Task: estimate the r2SCAN meta-GGA result for Os2AlSi in Fm-3m, #225.
Answer: ρ 13.99 g/cm³, signed distance to the hull of all other phases (positive above) 21 meV per atom, cohesive energy (E_coh) 6.56 eV atom⁻¹ and DOS at the Fermi level 0.44 per eV per atom

Task: estimate the r2SCAN+rVV10 result for BaZnSi in P6_3/mmc, #194.
Answer: ρ 4.82 g/cm³, signed distance to the hull of all other phases (positive above) -23 meV per atom, cohesive energy (E_coh) 3.38 eV atom⁻¹ and DOS at the Fermi level 0.22 per eV per atom

Task: estimate the DFT-LDA result for Mg2Cu in Pnma.
Answer: ρ 3.39 g/cm³ and DOS at the Fermi level 0.35 per eV per atom

Q: What does r2SCAN meta-GGA give for YThCTe in R3m, #160?
A: The ρ is 8.05 g/cm³, the signed distance to the hull of all other phases (positive above) is 22 meV per atom, the cohesive energy (E_coh) is 6.01 eV atom⁻¹ and the DOS at the Fermi level is 0.60 per eV per atom.

Task: estimate the r2SCAN meta-GGA result for PrNi2Ge2 in I4/mmm, #139.
Answer: ρ 7.94 g/cm³, signed distance to the hull of all other phases (positive above) -47 meV per atom and DOS at the Fermi level 0.69 per eV per atom

Q: What does r2SCAN meta-GGA give for K3Ir4Sb4 in I-43m, #217?
A: The ρ is 8.56 g/cm³, the signed distance to the hull of all other phases (positive above) is 67 meV per atom, the cohesive energy (E_coh) is 4.06 eV atom⁻¹ and the DOS at the Fermi level is 0.35 per eV per atom.

Q: What does r2SCAN meta-GGA give for Li2ThP2 in P-3m1, #164?
A: The ρ is 4.92 g/cm³ and the cohesive energy (E_coh) is 4.40 eV atom⁻¹.

Task: estimate the r2SCAN+rVV10 result for SrAgI in P-3m1, #164.
Answer: ρ 4.99 g/cm³, signed distance to the hull of all other phases (positive above) 84 meV per atom, cohesive energy (E_coh) 3.21 eV atom⁻¹ and DOS at the Fermi level 0.28 per eV per atom

Task: estimate the r2SCAN meta-GGA result for Li2PtP2 in P2_1/c, #14.
Answer: ρ 5.99 g/cm³, cohesive energy (E_coh) 3.98 eV atom⁻¹ and DOS at the Fermi level 0.014 per eV per atom

Task: estimate the r2SCAN meta-GGA result for ScTaN2 in P6_3/mmc, #194.
Answer: ρ 9.83 g/cm³, signed distance to the hull of all other phases (positive above) -77 meV per atom, cohesive energy (E_coh) 7.26 eV atom⁻¹ and DOS at the Fermi level 0.01 per eV per atom

Task: estimate the r2SCAN+rVV10 result for CsK2Au3Bi2 in R-3m, #166.
Answer: ρ 7.94 g/cm³, signed distance to the hull of all other phases (positive above) -15 meV per atom and cohesive energy (E_coh) 2.83 eV atom⁻¹

Task: estimate the r2SCAN meta-GGA result for CaAgSb in Pnma.
Answer: ρ 5.98 g/cm³, signed distance to the hull of all other phases (positive above) 7 meV per atom and cohesive energy (E_coh) 3.30 eV atom⁻¹

Q: What does r2SCAN meta-GGA give for Fe3Ru4Ge in Im-3m, #229?
A: The ρ is 10.22 g/cm³, the signed distance to the hull of all other phases (positive above) is 27 meV per atom, the cohesive energy (E_coh) is 5.47 eV atom⁻¹ and the DOS at the Fermi level is 0.69 per eV per atom.

Q: What does DFT (PBEsol) give for LiGe in P4/mmm, #123?
A: The ρ is 4.33 g/cm³ and the DOS at the Fermi level is 0.28 per eV per atom.
In the lab, LiGe (I41/a) shows a density of 3.75 g/cm³.

Q: What does r2SCAN meta-GGA give for Li2Ni4GeSi in P4/mmm?
A: The ρ is 6.78 g/cm³, the signed distance to the hull of all other phases (positive above) is 4 meV per atom, the cohesive energy (E_coh) is 4.19 eV atom⁻¹ and the DOS at the Fermi level is 0.57 per eV per atom.

Q: What does r2SCAN meta-GGA give for BaTc4P2 in Cmmm, #65?
A: The ρ is 7.50 g/cm³, the signed distance to the hull of all other phases (positive above) is 52 meV per atom, the cohesive energy (E_coh) is 5.45 eV atom⁻¹ and the DOS at the Fermi level is 0.75 per eV per atom.

Q: What does r2SCAN meta-GGA give for Y2Rh3Ga in R-3m, #166?
A: The ρ is 8.68 g/cm³, the signed distance to the hull of all other phases (positive above) is -17 meV per atom, the cohesive energy (E_coh) is 5.47 eV atom⁻¹ and the DOS at the Fermi level is 0.45 per eV per atom.

Task: estimate the r2SCAN meta-GGA result for BaGaH5 in P2_1, #4.
Answer: ρ 4.19 g/cm³, signed distance to the hull of all other phases (positive above) 53 meV per atom and cohesive energy (E_coh) 2.65 eV atom⁻¹

Q: What does r2SCAN+rVV10 give for NaAuSe in Cmme?
A: The ρ is 6.48 g/cm³, the signed distance to the hull of all other phases (positive above) is 31 meV per atom and the cohesive energy (E_coh) is 3.21 eV atom⁻¹.

Task: estimate the r2SCAN+rVV10 result for potassium tetrachloroborate (KBCl4) in I4_1/a, #88.
Answer: ρ 2.15 g/cm³ and cohesive energy (E_coh) 3.64 eV atom⁻¹

Q: What does r2SCAN+rVV10 give for trisodium dithiophosphate (Na3PO2S2) in Cm, #8?
A: The ρ is 2.27 g/cm³ and the signed distance to the hull of all other phases (positive above) is 38 meV per atom.

Q: What does r2SCAN meta-GGA give for Cs2Ba2SnTe in Pmc2_1, #26 (nonmagnetic calculation)?
A: The ρ is 4.34 g/cm³ and the cohesive energy (E_coh) is 2.75 eV atom⁻¹.

Q: What does r2SCAN+rVV10 give for CuNH2 in P2_1/m, #11?
A: The ρ is 3.42 g/cm³, the signed distance to the hull of all other phases (positive above) is 138 meV per atom and the cohesive energy (E_coh) is 3.51 eV atom⁻¹.

Task: estimate the r2SCAN meta-GGA result for CaNi3Ga2 in P6/mmm.
Answer: ρ 6.65 g/cm³, signed distance to the hull of all other phases (positive above) -34 meV per atom, cohesive energy (E_coh) 4.08 eV atom⁻¹ and DOS at the Fermi level 0.28 per eV per atom

Q: What does r2SCAN meta-GGA give for lithium metathiogermanate (Li2GeS3) in Imm2, #44?
A: The ρ is 2.51 g/cm³, the signed distance to the hull of all other phases (positive above) is 16 meV per atom and the cohesive energy (E_coh) is 3.66 eV atom⁻¹.

Task: estimate the r2SCAN meta-GGA result for LuNi2Ge2 in I4/mmm, #139.
Answer: ρ 9.43 g/cm³, signed distance to the hull of all other phases (positive above) -31 meV per atom, cohesive energy (E_coh) 4.93 eV atom⁻¹ and DOS at the Fermi level 0.59 per eV per atom

Task: estimate the r2SCAN meta-GGA result for MgInPO4 in Pna2_1, #33.
Answer: ρ 3.54 g/cm³, signed distance to the hull of all other phases (positive above) 80 meV per atom and cohesive energy (E_coh) 5.03 eV atom⁻¹

Q: What does r2SCAN meta-GGA give for Au2GaAl3 in I-42d?
A: The ρ is 8.30 g/cm³, the signed distance to the hull of all other phases (positive above) is 3 meV per atom, the cohesive energy (E_coh) is 3.83 eV atom⁻¹ and the DOS at the Fermi level is 0.31 per eV per atom.

Q: What does r2SCAN meta-GGA give for Li3LaSbAs in P2/m, #10?
A: The ρ is 4.64 g/cm³, the signed distance to the hull of all other phases (positive above) is 19 meV per atom and the cohesive energy (E_coh) is 3.44 eV atom⁻¹.

Task: estimate the DFT (PBEsol) result for B20 rhodium silicide.
Answer: ρ 8.53 g/cm³ and DOS at the Fermi level 0.13 per eV per atom
Experimentally, it has a density of 8.5 g/cm³ (B20, X-ray density).

Q: What does r2SCAN+rVV10 give for LaAu5 in F-43m?
A: The ρ is 15.53 g/cm³, the cohesive energy (E_coh) is 4.40 eV atom⁻¹ and the DOS at the Fermi level is 0.48 per eV per atom.

Task: estimate the r2SCAN+rVV10 result for Sn5Sb4Te3 in P3m1.
Answer: ρ 6.75 g/cm³, signed distance to the hull of all other phases (positive above) 36 meV per atom, cohesive energy (E_coh) 3.11 eV atom⁻¹ and DOS at the Fermi level 0.44 per eV per atom